Computed values

RuSi(110) (P213) grown on Nd2O2Se(01-11) (P-3m1) by r2SCAN+rVV10 with HSE06 band edges (remark: 4f levels left out) => valence band discontinuity ΔEv (positive if higher in the film) 1.64 eV, conduction band discontinuity ΔEc (positive if higher in the film) -0.648 eV
GeO2(110) (P42/mnm) grown on AlInP2(100) (P-4m2) [zincblende (110)] by r2SCAN+rVV10 with HSE06 band edges => valence band discontinuity ΔEv (positive if higher in the film) -2.30 eV, conduction band discontinuity ΔEc (positive if higher in the film) -0.741 eV
KCl(100) (Fm-3m) grown on P(010) (Cmce) by r2SCAN+rVV10 with HSE06 band edges => valence band discontinuity ΔEv (positive if higher in the film) -2.90 eV, conduction band discontinuity ΔEc (positive if higher in the film) 3.30 eV
RbHoSe2(0001) (R-3m) grown on RbLuSe2(0001) (R-3m), lattice match 2 by r2SCAN+rVV10 with HSE06 band edges (remark: 4f levels left out) => valence band discontinuity ΔEv (positive if higher in the film) -0.0739 eV, conduction band discontinuity ΔEc (positive if higher in the film) -0.165 eV
Pnma BaBr2(001) on I-42d CuGaS2(101) by r2SCAN+rVV10 with HSE06 band edges => valence band discontinuity ΔEv (positive if higher in the film) -1.60 eV, conduction band discontinuity ΔEc (positive if higher in the film) 1.41 eV
KI(100) (Fm-3m) grown on RbLaO2(0001) (R-3m) by r2SCAN+rVV10 with HSE06 band edges => valence band discontinuity ΔEv (positive if higher in the film) -3.26 eV, conduction band discontinuity ΔEc (positive if higher in the film) -3.30 eV
KMgF3(110) (Pm-3m) grown on BaSrTi2O6(100) (I4mm) [perovskite (110)], lattice match 2 by r2SCAN+rVV10 with HSE06 band edges => valence band discontinuity ΔEv (positive if higher in the film) -3.28 eV, conduction band discontinuity ΔEc (positive if higher in the film) 3.21 eV
AlN(10-10) (P63mc) grown on CdP2(100) (Pna21), lattice match 2 by r2SCAN+rVV10 with HSE06 band edges => valence band discontinuity ΔEv (positive if higher in the film) -2.04 eV, conduction band discontinuity ΔEc (positive if higher in the film) 1.48 eV
Li2Se(110) (Fm-3m) grown on Pb2ZrTiO6(100) (I4mm) [perovskite (110)], lattice match 2 by r2SCAN+rVV10 with HSE06 band edges => valence band discontinuity ΔEv (positive if higher in the film) 1.30 eV
GaN(10-10) (P63mc) grown on Zn2PN3(100) (Cmc21) by r2SCAN+rVV10 with HSE06 band edges => valence band discontinuity ΔEv (positive if higher in the film) -0.209 eV, conduction band discontinuity ΔEc (positive if higher in the film) -1.22 eV
AlN(10-10) (P63mc) grown on InBO3(10-14) (R-3c) by r2SCAN+rVV10 with HSE06 band edges => valence band discontinuity ΔEv (positive if higher in the film) 0.703 eV, conduction band discontinuity ΔEc (positive if higher in the film) 1.59 eV
RbLuO2(10-14) (R-3m) grown on KLuS2(10-14) (R-3m), lattice match 3 by r2SCAN+rVV10 with HSE06 band edges => valence band discontinuity ΔEv (positive if higher in the film) -1.14 eV, conduction band discontinuity ΔEc (positive if higher in the film) 0.751 eV
K2PtS2(001) (Immm) grown on C(100) (Fd-3m) by r2SCAN+rVV10 with HSE06 band edges => valence band discontinuity ΔEv (positive if higher in the film) 1.40 eV, conduction band discontinuity ΔEc (positive if higher in the film) -1.50 eV
Ba2ZnAs2(110) (Ibam) grown on BaCO3(001) (Pnma) by r2SCAN+rVV10 with HSE06 band edges => valence band discontinuity ΔEv (positive if higher in the film) 4.35 eV, conduction band discontinuity ΔEc (positive if higher in the film) -0.794 eV
InSe(0001) (P63/mmc) grown on MoS2(0001) (P63/mmc) by r2SCAN+rVV10 with HSE06 band edges => valence band discontinuity ΔEv (positive if higher in the film) 0.0194 eV, conduction band discontinuity ΔEc (positive if higher in the film) -0.305 eV
Pnna GeAsSe(001) on Fm-3m CaO(100) by r2SCAN+rVV10 with HSE06 band edges => valence band discontinuity ΔEv (positive if higher in the film) -0.360 eV, conduction band discontinuity ΔEc (positive if higher in the film) -3.39 eV